Calculated properties

With HSE06 on r2SCAN geometries, we obtain for an O atom (bonded to 2 Ga and 2 Zn at 1.88 to 2.17 Å) in low-density non-crystalline InGaZnO4 (mass density 5.24 g/cm³) (defect-free, melt-quenched sample 3) (remark: such values missed their lab check; a learned potential made the glass) a ¹⁷O quadrupolar coupling constant C_Q of 2.34 MHz.